CaB₅O₇F₃ (space group No. 36), neutral O vacancy by r2SCAN => total magnetic moment change ΔM upon vacancy formation 0.00 μ_B
Ti₃(AsO₄)₄ (space group No. 203), neutral O vacancy by HSE06 => total magnetic moment change ΔM upon vacancy formation 0.00 μ_B
Al10C3N6 (space group R3m), neutral N vacancy by r2SCAN => total magnetic moment change ΔM upon vacancy formation 0.00 μ_B
Li₂Al₂SeS₃ (space group No. 5), neutral Al vacancy by r2SCAN => total magnetic moment change ΔM upon vacancy formation 1 μ_B
Sc₃V₂Mn₄N₃ (space group No. 139), neutral N vacancy by r2SCAN => total magnetic moment change ΔM upon vacancy formation 0.62 μ_B
Cu₃AgBe₄ (space group No. 123), neutral Cu vacancy by r2SCAN => total magnetic moment change ΔM upon vacancy formation 0.00 μ_B
Ba₃Sr₃Bi₂N₂ (space group No. 194), neutral Ba vacancy by r²SCAN+rVV10 => total magnetic moment change ΔM upon vacancy formation 0.00 μ_B
Cs₅Cu₂In₂ReSe₁₀ (space group No. 15), neutral Cu vacancy by r²SCAN+rVV10 => total magnetic moment change ΔM upon vacancy formation 1 μ_B
PaPt₈ (space group No. 139), neutral Pt vacancy by r2SCAN => total magnetic moment change ΔM upon vacancy formation 0.00 μ_B
Ni₁₁Mn₂O₁₃ (space group No. 2), neutral Ni vacancy by r²SCAN+U => total magnetic moment change ΔM upon vacancy formation 2 μ_B
CsNbTeO6 (space group Imma), neutral O vacancy by PBEsol => total magnetic moment change ΔM upon vacancy formation 0.00 μ_B
KBiTeS (space group No. 14), neutral Te vacancy by r²SCAN+rVV10 => total magnetic moment change ΔM upon vacancy formation 0.00 μ_B
MgCdSi2P4 (space group I-4), neutral Cd vacancy by r2SCAN => total magnetic moment change ΔM upon vacancy formation 2 μ_B
tetragonal double perovskite Ba₂YTaO₆, neutral Ta vacancy by r2SCAN => total magnetic moment change ΔM upon vacancy formation 1 μ_B
Gd₂Pd₂O₇ (space group No. 4), neutral O vacancy by r2SCAN => total magnetic moment change ΔM upon vacancy formation 0.00 μ_B
NaLiBi₂Te₂Se₂ (space group No. 166), neutral Bi vacancy by r²SCAN+rVV10 => total magnetic moment change ΔM upon vacancy formation 0.52 μ_B
Hg₄Ti₆Ta₄O₂₅ (space group No. 3), neutral O vacancy by r²SCAN+U => total magnetic moment change ΔM upon vacancy formation 0.00 μ_B
CsBa₇Hf₈N₁₆ (space group No. 38), neutral N vacancy by r2SCAN => total magnetic moment change ΔM upon vacancy formation 0.98 μ_B
CaAl₁₂O₁₉ (space group No. 194), neutral O vacancy by r2SCAN => total magnetic moment change ΔM upon vacancy formation 0.00 μ_B
LiSr₃CdAsS₃ (space group No. 160), neutral S vacancy by r2SCAN => total magnetic moment change ΔM upon vacancy formation 0.00 μ_B
Na₂B₅C₂N₃ (space group No. 5), neutral N vacancy by r2SCAN => total magnetic moment change ΔM upon vacancy formation 1 μ_B
K2CuVSe4 (space group Fddd), neutral Cu vacancy by r2SCAN => total magnetic moment change ΔM upon vacancy formation 0.00 μ_B
Pt2NiAl (space group P4/mmm), neutral Ni vacancy by r2SCAN => total magnetic moment change ΔM upon vacancy formation -0.53 μ_B
bismuthinite (Bi₂S₃) (space group No. 62), neutral S vacancy by r²SCAN+rVV10 => total magnetic moment change ΔM upon vacancy formation 0.00 μ_B